With B3LYP-D4/C-PCM with 12 explicit outer waters, we obtain for aqueous [Ti(C4H5O6)(OH)2(H2O)2]⁺ (octahedral, singlet, ligand bound by 1 alcohol O and 1 alcohol OH, protonated at carboxyl O ×2 and coordinated alcohol O; ligand, in any protonation state: L-tartrate) a mean bond length from Ti to the ligand's alcohol O of 1.878 Å, a mean bond length from Ti to the ligand's alcohol OH of 2.256 Å, a mean bond length from Ti to hydroxide of 1.817 Å, a mean bond length from Ti to water of 2.122 Å, a number of hydrogen bonds donated to the outer waters of 7 and a number of hydrogen bonds accepted from the outer waters of 4.